When the O self-interstitial (O$_{\mathrm{i}}$) in orthorhombic Ra$_2$In$_2$O$_5$ (Ima2) is calculated with HSE, the (2−/−) double acceptor level above the valence band is 0.74 eV and the (2−/−) double acceptor level below the conduction band is 1.15 eV.
We ran HSE on a N atom occupying an O lattice site (N$_{\mathrm{O}}$) in monoclinic Bi$_2$O$_2$Se (bismuth oxyselenide) (C2/c) and found that its (+/3+) transition level above the valence band is 0.71 eV, its (+/3+) transition level below the conduction band is 0.90 eV, its (−/+) transition level above the valence band is 0.89 eV and its (−/+) transition level below the conduction band is 0.72 eV.
We ran r²SCAN with HSE06 band edges on F on S's site in AgBiS2 (R-3m) (remark: further charges may be stable) and found that its (−/+) transition level above the valence band is 1.02 eV and its (−/+) transition level below the conduction band is 0.09 eV.
When V on Mg's site in MgZnTe2 (I-42d) is calculated with HSE, the (0/+) donor level above the valence band is 0.79 eV, the (0/+) donor level below the conduction band is 2.00 eV, the (−/0) acceptor level above the valence band is 2.60 eV and the (−/0) acceptor level below the conduction band is 0.19 eV.